Simulation summary

crystal	symmetry	theory	states at the Fermi level [per eV per atom]
Co1 In2 Mg1	Cmcm, no. 63	r2SCAN meta-GGA	0.29